First-principles data

## Sc₃Ga₂ (P4/mbm)
DFT-r2SCAN results
gallium electric field gradient (V_zz): -4.36 ×10²¹ V/m²
(V_xx − V_yy)/V_zz at the Ga site: 0.32
size of the Ga NMR quadrupolar coupling C_Q: 18.0 MHz
maximum gallium nuclear quadrupole resonance (NQR) frequency: 9.16 MHz